First-principles data

SnHgSeTe [Pm, no. 6] by DFT-PBEsol -> mean distance from the Hg site to its first shell of neighbours 2.852 Å